Formula  Symmetry  Case  Method  DOS near E_F (about ±0.4 eV) [states/eV per atom]
AlNb4C2As  P-6m2  neutral missing Nb atom (site 1 of 2), 32-atom simulation cell  DFT-LDA  0.387
SnCa3  P6_3/mmc  neutral Sn self-interstitial, 24-atom simulation cell  HSE06 hybrid DFT  0.231